DFT results

According to PBEsol (partly with r2SCAN force constants) + T-matrix and Boltzmann transport, Pt on Si's site in 4H-SiC in P63mc (4H polytype, hexagonal (h) Si site, charge +2, no free-carrier scattering, 1e20 defects/cm³) (remark: the same calculation in r2SCAN missed its lab check on dopants that give free carriers; from a small supercell, whose images affect the defect strongly) has a mean phonon-defect scattering rate from the mass change alone (2 THz) of 5.1 ns⁻¹, a mean phonon-defect scattering rate from the mass change alone (3 THz) of 76 ns⁻¹, a mean phonon-defect scattering rate from the mass change alone (4 THz) of 790 ns⁻¹, a mean phonon-defect scattering rate from the mass change alone (6 THz) of 110 ns⁻¹, a mean phonon-defect scattering rate from the mass change alone (8 THz) of 60 ns⁻¹ and a mean phonon-defect scattering rate from the mass change alone (12 THz) of 67 ns⁻¹.

At the PBEsol (partly with r2SCAN force constants) + T-matrix and Boltzmann transport level, substitutional antimony (Sb_Ge) in diamond-cubic Ge (charge +1, no free-carrier scattering, 1e20 defects/cm³) (remark: the same calculation in r2SCAN missed its lab check on dopants that give free carriers; the host's gap nearly or wholly closes in this functional) shows a mean phonon-defect scattering rate from the mass change alone (0.5 THz) of 0.0067 ns⁻¹, a mean phonon-defect scattering rate from the mass change alone (1 THz) of 0.14 ns⁻¹, a mean phonon-defect scattering rate from the mass change alone (1.5 THz) of 1.9 ns⁻¹, a mean phonon-defect scattering rate from the mass change alone (2 THz) of 13 ns⁻¹, a mean phonon-defect scattering rate from the mass change alone (3 THz) of 8.1 ns⁻¹ and a mean phonon-defect scattering rate from the mass change alone (4 THz) of 3.3 ns⁻¹.

According to PBEsol (partly with r2SCAN force constants) + T-matrix and Boltzmann transport, a silicon-on-antimony substitution (Si_Sb) in GaSb-I (charge -1, no free-carrier scattering, 1e20 defects/cm³) (remark: the same calculation in r2SCAN missed its lab check on dopants that give free carriers; the host's gap nearly or wholly closes in this functional) has a mean phonon-defect scattering rate from the mass change alone (0.5 THz) of 0.038 ns⁻¹, a mean phonon-defect scattering rate from the mass change alone (1 THz) of 0.73 ns⁻¹, a mean phonon-defect scattering rate from the mass change alone (1.5 THz) of 7.5 ns⁻¹, a mean phonon-defect scattering rate from the mass change alone (2 THz) of 26 ns⁻¹ and a mean phonon-defect scattering rate from the mass change alone (3 THz) of 12 ns⁻¹.

At the PBEsol (partly with r2SCAN force constants) + T-matrix and Boltzmann transport level, a fluorine-on-nitrogen substitution (F_N) in alpha-GaN (charge +2, no free-carrier scattering, 1e20 defects/cm³) (remark: the same calculation in r2SCAN missed its lab check on dopants that give free carriers) shows a mean phonon-defect scattering rate from the mass change alone (1 THz) of 0.00024 ns⁻¹, a mean phonon-defect scattering rate from the mass change alone (1.5 THz) of 0.0012 ns⁻¹, a mean phonon-defect scattering rate from the mass change alone (2 THz) of 0.0038 ns⁻¹, a mean phonon-defect scattering rate from the mass change alone (3 THz) of 0.020 ns⁻¹, a mean phonon-defect scattering rate from the mass change alone (4 THz) of 0.084 ns⁻¹ and a mean phonon-defect scattering rate from the mass change alone (6 THz) of 0.099 ns⁻¹.

According to PBEsol (partly with r2SCAN force constants) + T-matrix and Boltzmann transport, P on Ga's site in β-Ga2O3 in C2/m (tetrahedral Ga site, charge +2, no free-carrier scattering, 1e20 defects/cm³) (remark: the same calculation in r2SCAN missed its lab check on dopants that give free carriers; the longest shear waves are probably too slow) has a mean phonon-defect scattering rate from the mass change alone (1 THz) of 0.027 ns⁻¹.

At the PBEsol (partly with r2SCAN force constants) + T-matrix and Boltzmann transport level, F on C's site in C in Fd-3m (charge -1, 2 unpaired electrons, no free-carrier scattering, 1e20 defects/cm³) (remark: the same calculation in r2SCAN missed its lab check on dopants that give free carriers; leaves out scattering by the defect's spin or reorientation; from a small supercell, whose images affect the defect strongly) shows a mean phonon-defect scattering rate from the mass change alone (4 THz) of 0.016 ns⁻¹, a mean phonon-defect scattering rate from the mass change alone (6 THz) of 0.088 ns⁻¹, a mean phonon-defect scattering rate from the mass change alone (8 THz) of 0.32 ns⁻¹, a mean phonon-defect scattering rate from the mass change alone (12 THz) of 2.6 ns⁻¹, a mean phonon-defect scattering rate from the mass change alone (16 THz) of 17 ns⁻¹ and a mean phonon-defect scattering rate from the mass change alone (24 THz) of 24 ns⁻¹.

At the PBEsol (partly with r2SCAN force constants) + T-matrix and Boltzmann transport level, a boron-on-nitrogen substitution (B_N) in wurtzite AlN (charge -2, no free-carrier scattering, 1e20 defects/cm³) (remark: the same calculation in r2SCAN missed its lab check on dopants that give free carriers; the change in the bonds probably reaches beyond the atoms calculated) shows a mean phonon-defect scattering rate from the mass change alone (2 THz) of 0.0018 ns⁻¹, a mean phonon-defect scattering rate from the mass change alone (3 THz) of 0.0089 ns⁻¹, a mean phonon-defect scattering rate from the mass change alone (4 THz) of 0.028 ns⁻¹, a mean phonon-defect scattering rate from the mass change alone (6 THz) of 0.16 ns⁻¹, a mean phonon-defect scattering rate from the mass change alone (8 THz) of 0.62 ns⁻¹ and a mean phonon-defect scattering rate from the mass change alone (12 THz) of 0.40 ns⁻¹.

At the PBEsol (partly with r2SCAN force constants) + T-matrix and Boltzmann transport level, a carbon-on-arsenic substitution (C_As) in zincblende InAs (charge -1, no free-carrier scattering, 1e20 defects/cm³) (remark: the same calculation in r2SCAN missed its lab check on dopants that give free carriers; the host's gap nearly or wholly closes in this functional) shows a mean phonon-defect scattering rate from the mass change alone (0.5 THz) of 0.022 ns⁻¹, a mean phonon-defect scattering rate from the mass change alone (1 THz) of 0.50 ns⁻¹, a mean phonon-defect scattering rate from the mass change alone (1.5 THz) of 7.2 ns⁻¹ and a mean phonon-defect scattering rate from the mass change alone (2 THz) of 9.5 ns⁻¹.

According to PBEsol (partly with r2SCAN force constants) + T-matrix and Boltzmann transport, a copper-on-aluminum substitution (Cu_Al) in B3 AlAs (charge -2, no free-carrier scattering, 1e20 defects/cm³) (remark: the same calculation in r2SCAN missed its lab check on dopants that give free carriers) has a mean phonon-defect scattering rate from the mass change alone (0.5 THz) of 0.0049 ns⁻¹, a mean phonon-defect scattering rate from the mass change alone (1 THz) of 0.098 ns⁻¹, a mean phonon-defect scattering rate from the mass change alone (1.5 THz) of 0.81 ns⁻¹, a mean phonon-defect scattering rate from the mass change alone (2 THz) of 7.0 ns⁻¹, a mean phonon-defect scattering rate from the mass change alone (3 THz) of 13 ns⁻¹ and a mean phonon-defect scattering rate from the mass change alone (4 THz) of 9.6 ns⁻¹.

At the r2SCAN + T-matrix and Boltzmann transport level, a carbon-on-germanium substitution (C_Ge) in zincblende GeSi (ordered model, neutral, 1e20 defects/cm³) (remark: this method missed its lab check; the real, disordered material conducts heat much less well) shows a mean phonon-defect scattering rate from the mass change alone (0.5 THz) of 0.0066 ns⁻¹, a mean phonon-defect scattering rate from the mass change alone (1 THz) of 0.10 ns⁻¹, a mean phonon-defect scattering rate from the mass change alone (1.5 THz) of 0.53 ns⁻¹, a mean phonon-defect scattering rate from the mass change alone (2 THz) of 1.8 ns⁻¹, a mean phonon-defect scattering rate from the mass change alone (3 THz) of 14 ns⁻¹ and a mean phonon-defect scattering rate from the mass change alone (4 THz) of 57 ns⁻¹.

At the PBEsol (partly with r2SCAN force constants) + T-matrix and Boltzmann transport level, substitutional titanium (Ti_Si) in diamond cubic Si (neutral, 1e20 defects/cm³) (remark: the same calculation in r2SCAN missed its lab check; from a small supercell, whose images affect the defect strongly) shows a mean phonon-defect scattering rate from the mass change alone (1 THz) of 0.017 ns⁻¹, a mean phonon-defect scattering rate from the mass change alone (1.5 THz) of 0.098 ns⁻¹, a mean phonon-defect scattering rate from the mass change alone (2 THz) of 0.40 ns⁻¹, a mean phonon-defect scattering rate from the mass change alone (3 THz) of 8.0 ns⁻¹, a mean phonon-defect scattering rate from the mass change alone (4 THz) of 23 ns⁻¹ and a mean phonon-defect scattering rate from the mass change alone (6 THz) of 14 ns⁻¹.

According to HSE06 (partly with r2SCAN force constants) + T-matrix and Boltzmann transport, a nickel-on-zinc substitution (Ni_Zn) in wurtzite ZnO in No. 186 (charge +1, 3 unpaired electrons, no free-carrier scattering, 1e20 defects/cm³) (remark: the same calculation in r2SCAN missed its lab check on dopants that give free carriers; leaves out scattering by the defect's spin or reorientation) has a mean phonon-defect scattering rate from the mass change alone (1.5 THz) of 0.0089 ns⁻¹, a mean phonon-defect scattering rate from the mass change alone (2 THz) of 0.031 ns⁻¹, a mean phonon-defect scattering rate from the mass change alone (3 THz) of 0.40 ns⁻¹ and a mean phonon-defect scattering rate from the mass change alone (4 THz) of 0.88 ns⁻¹.

According to r2SCAN + T-matrix and Boltzmann transport, an arsenic-on-nitrogen substitution (As_N) in c-BN (charge +2, no free-carrier scattering, 1e20 defects/cm³) (remark: this method missed its lab check on dopants that give free carriers; rough, as its electronic state depends on the k-points; the force constants are rough) has a mean phonon-defect scattering rate from the mass change alone (3 THz) of 0.65 ns⁻¹, a mean phonon-defect scattering rate from the mass change alone (4 THz) of 2.5 ns⁻¹, a mean phonon-defect scattering rate from the mass change alone (6 THz) of 26 ns⁻¹, a mean phonon-defect scattering rate from the mass change alone (8 THz) of 280 ns⁻¹, a mean phonon-defect scattering rate from the mass change alone (12 THz) of 140 ns⁻¹ and a mean phonon-defect scattering rate from the mass change alone (16 THz) of 71 ns⁻¹.

According to PBEsol (partly with r2SCAN force constants) + T-matrix and Boltzmann transport, a silicon-on-zinc substitution (Si_Zn) in Ga1 In1 O4 Zn1 in No. 160 (ordered model, charge +2, no free-carrier scattering, 1e20 defects/cm³) (remark: the same calculation in r2SCAN missed its lab check on dopants that give free carriers; the real, disordered material conducts heat much less well) has a mean phonon-defect scattering rate from the mass change alone (0.5 THz) of 0.0018 ns⁻¹, a mean phonon-defect scattering rate from the mass change alone (1 THz) of 0.029 ns⁻¹, a mean phonon-defect scattering rate from the mass change alone (1.5 THz) of 0.15 ns⁻¹, a mean phonon-defect scattering rate from the mass change alone (2 THz) of 0.59 ns⁻¹, a mean phonon-defect scattering rate from the mass change alone (3 THz) of 7.7 ns⁻¹ and a mean phonon-defect scattering rate from the mass change alone (4 THz) of 18 ns⁻¹.

According to PBEsol (partly with r2SCAN force constants) + T-matrix and Boltzmann transport, an indium-on-aluminum substitution (In_Al) in zincblende AlP in No. 216 (neutral, 1e20 defects/cm³) (remark: the same calculation in r2SCAN missed its lab check) has a mean phonon-defect scattering rate from the mass change alone (1 THz) of 0.57 ns⁻¹, a mean phonon-defect scattering rate from the mass change alone (1.5 THz) of 4.9 ns⁻¹, a mean phonon-defect scattering rate from the mass change alone (2 THz) of 42 ns⁻¹, a mean phonon-defect scattering rate from the mass change alone (3 THz) of 110 ns⁻¹, a mean phonon-defect scattering rate from the mass change alone (4 THz) of 48 ns⁻¹ and a mean phonon-defect scattering rate from the mass change alone (6 THz) of 39 ns⁻¹.

At the HSE06 (partly with r2SCAN force constants) + T-matrix and Boltzmann transport level, a phosphorus-on-gallium substitution (P_Ga) in ZB GaAs (neutral, 1e20 defects/cm³) (remark: the same calculation in r2SCAN missed its lab check; from a small supercell, whose images affect the defect strongly; the force constants are rough) shows a mean phonon-defect scattering rate from the mass change alone (0.5 THz) of 0.0032 ns⁻¹, a mean phonon-defect scattering rate from the mass change alone (1 THz) of 0.057 ns⁻¹, a mean phonon-defect scattering rate from the mass change alone (1.5 THz) of 0.37 ns⁻¹, a mean phonon-defect scattering rate from the mass change alone (2 THz) of 2.3 ns⁻¹, a mean phonon-defect scattering rate from the mass change alone (3 THz) of 18 ns⁻¹ and a mean phonon-defect scattering rate from the mass change alone (4 THz) of 3.6 ns⁻¹.

At the HSE06 (partly with r2SCAN force constants) + T-matrix and Boltzmann transport level, a phosphorus-on-arsenic substitution (P_As) in cubic BAs (neutral, 1e20 defects/cm³) (remark: the same calculation in r2SCAN missed its lab check) shows a mean phonon-defect scattering rate from the mass change alone (1.5 THz) of 0.070 ns⁻¹, a mean phonon-defect scattering rate from the mass change alone (2 THz) of 0.22 ns⁻¹, a mean phonon-defect scattering rate from the mass change alone (3 THz) of 1.2 ns⁻¹, a mean phonon-defect scattering rate from the mass change alone (4 THz) of 4.3 ns⁻¹, a mean phonon-defect scattering rate from the mass change alone (6 THz) of 30 ns⁻¹ and a mean phonon-defect scattering rate from the mass change alone (8 THz) of 52 ns⁻¹.

According to HSE06 (partly with r2SCAN force constants) + T-matrix and Boltzmann transport, a hydrogen-on-nitrogen substitution (H_N) in β-Si3N4 (2c (on the threefold axis) N site, charge +2, no free-carrier scattering, 1e20 defects/cm³) (remark: the same calculation in r2SCAN missed its lab check on dopants that give free carriers; this method makes the pure crystal's conductivity far too high; rough, as a distortion around the defect is nearly unstable) has a mean phonon-defect scattering rate from the mass change alone (2 THz) of 0.026 ns⁻¹, a mean phonon-defect scattering rate from the mass change alone (3 THz) of 0.17 ns⁻¹, a mean phonon-defect scattering rate from the mass change alone (4 THz) of 0.33 ns⁻¹, a mean phonon-defect scattering rate from the mass change alone (6 THz) of 2.1 ns⁻¹, a mean phonon-defect scattering rate from the mass change alone (8 THz) of 9.4 ns⁻¹ and a mean phonon-defect scattering rate from the mass change alone (12 THz) of 16 ns⁻¹.

At the r2SCAN + T-matrix and Boltzmann transport level, a lithium-on-beryllium substitution (Li_Be) in wurtzite BeO (charge -1, no free-carrier scattering, 1e20 defects/cm³) (remark: this method missed its lab check on dopants that give free carriers) shows a mean phonon-defect scattering rate from the mass change alone (3 THz) of 0.0025 ns⁻¹, a mean phonon-defect scattering rate from the mass change alone (4 THz) of 0.0078 ns⁻¹, a mean phonon-defect scattering rate from the mass change alone (6 THz) of 0.041 ns⁻¹, a mean phonon-defect scattering rate from the mass change alone (8 THz) of 0.14 ns⁻¹, a mean phonon-defect scattering rate from the mass change alone (12 THz) of 1.1 ns⁻¹ and a mean phonon-defect scattering rate from the mass change alone (16 THz) of 1.1 ns⁻¹.